orthorhombic Al5 As1 P4 (space group Imm2) / rMGGAC / computed minimum direct band gap: 2.143 eV